First-principles data

prereaction complex for the ligand exchange ZrHF3(g) + AlH3(g) → ZrH2F2(g) + AlH2F(g), in the singlet electronic state; ωB97X-D3(BJ); H-Al Mayer bond order (additional bond between the two reactants): 0.65; total Hirshfeld charge on the first reactant's atoms: -0.09 e
clean 2×1-reconstructed Si(001) surface, band of the rock of SiH2 bonded to Cl and Ge (one mode per cell) at the reacting site after the step SiH3Cl(g) → SiH2Cl* + H* (at the two atoms of one dimer (bare Si and bare Ge)), in-plane cell area of 2.4 nm²; r2SCAN+rVV10 (remark: not checked against measurements; the product may have lower forms); infrared intensity (per cell, field normal to the surface): 1.7 km/mol
amorphous In-Ga-Zn oxide (In:Ga:Zn = 2:3:1), O atom (bonded to 1 In, 2 Ga and 1 Zn; 2.68 Å from the defect) at an O vacancy holding two H (charge 0; as two H on metals; the missing O was bonded to 1 In and 2 Ga; nearest metals In at 1.9 Å, Ga at 2.0 Å, Ga at 2.5 Å, Ga at 3.2 Å and Ga at 3.6 Å); r2SCAN (remark: not checked against measurements; a learned potential made the glass; includes a lasting rearrangement of the glass; with the core hole its sign may differ); initial-state O 1s binding-energy shift (relative to its element's mean in the defect-free film): 0.66 eV; initial-state O 1s binding-energy shift (relative to the same atom without the defect): 0.17 eV
Ni(cyclo[C(CHCH3)CHCHCHCH])(EtCp) adsorbed on Ni/Si-terminated NiSi(010) (axes b < a < c); rev-vdW-DF2 (remark: an adsorbate's ring lies on the surface, and has nearly left its metal); shortest bond from adsorbate Ni to surface Ni: 2.31 Å; shortest bond from adsorbate Ni to surface Si: 2.56 Å; shortest bond from adsorbate C to surface Si: 1.93 Å; shortest bond from adsorbate C to surface Ni: 2.26 Å; longest C-C bond length within the adsorbate: 1.55 Å; longest Ni-C bond length within the adsorbate: 2.07 Å
zinc-blende GaAs [F-43m], Si on As's site next to a vacancy of Ga, charge -1, spin 1/2, about Cs symmetry, nucleus: Ga with 4 As at 2.45 to 2.47 Å, 2.46 Å from the atom with the most spin, mean of 2 alike; HSE06 (remark: this charge is never the stable one); net spin on the atom (in its Voronoi cell): 0.020 electrons; net s spin on the atom (in its PAW sphere): -0.003 electrons; net p spin on the atom (in its PAW sphere): 0.006 electrons; net d spin on the atom (in its PAW sphere): 0.009 electrons
α-Al2O3 [R-3c], C on Al's site next to Cl on O's site, charge +1, spin 1/2, about C1 symmetry, nucleus: Al with 6 O at 1.85 to 2.17 Å, 2.8 Å from the atom with the most spin; HSE06; quadrupole coupling eQVzz/h of ²⁷Al: 6.81 MHz; field-gradient asymmetry η: 0.35; net spin on the atom (in its Voronoi cell): 0.003 electrons; net s spin on the atom (in its PAW sphere): 0.001 electrons; net p spin on the atom (in its PAW sphere): 0.001 electrons
Ge(111) capped by a monolayer of H, one on each topmost Ge, etch step (*Ge)GeH2F + H(g) → *Ge• + GeH3F(g) (H• breaking the last Ge-Ge back bond), surface area of 1.25 nm² per cell; r2SCAN+rVV10; zero-point correction to the activation barrier (from the adsorbed state): 0.03 eV; zero-point correction to the transition-state energy (relative to the separated reactants): 0.04 eV; zero-point correction to the adsorption energy before reaction: 0.01 eV; zero-point correction to the reaction energy (from the separated reactants to the separated products): 0.19 eV
unpassivated θ-TaN(0001), Ta-terminated, ordered monolayer of the carboxylic acid C7H6O2 (R-COOH → RCOO* + ½ H2, R = phenyl), Γ = 4.48 molecules nm⁻², 2/cell; rev-vdW-DF2 (remark: not checked against measurements); work function of the uncoated surface: 5.27 eV
MgO [Fm-3m], Re on Mg's site, charge -1, no free-carrier scattering, 1e20 defects/cm³; PBEsol (partly with r2SCAN force constants) + T-matrix and Boltzmann transport (remark: the same calculation in r2SCAN missed its lab check on dopants that give free carriers; the defect's scattering is probably a little low); lattice thermal conductivity at 300 K (with only the defect's force-constant change): 37.9 W/(m K)
pristine Rh(111) slab, band of the in-plane vibration of H bonded to three Rh (mixed with the up-and-down vibration of H bonded to three Rh; the higher in wavenumber of 2 such; one mode per cell) at the reacting site after the step SiH2Cl* → SiH2* + Cl* (earlier: SiH2Cl2 dissociates at its bond to Cl), in-plane cell area of 1.0 nm²; rev-vdW-DF2 (remark: not checked against measurements; the product may have lower forms); infrared intensity (per cell, field normal to the surface): 0.4 km/mol
substitutional F on the O site in amorphous Ga-Zn-O (Ga:Zn = 2:1), at an O position whose bonds measured 1.81 and 1.88 Å to Ga and 1.99 Å to Zn before the defect was introduced; r2SCAN (remark: a learned potential made the glass; not checked against measurements; one site in one model; one of its charges may have a lower form; includes a lasting rearrangement of the glass); transition level below conduction band (+1/-1): -0.33 eV
Al2SiO5 (amorphous), reaction Al-O + H2 → Al-H + H-O of one molecule with one Al-O bond, FS of the reaction at a single 1.92 Å bond chosen for low ETS, 5 O around the attacked Al and 3 Al around the leaving O, its other bonds at 124° and 127° to this one; r2SCAN+rVV10 (remark: a learned potential made the glass); Bader charge of the attacked Al: 2.46 e; Bader charge of the leaving O: -1.52 e; Bader charge of the molecule's attacking H: -0.68 e; Bader charge of the transferred H: 0.59 e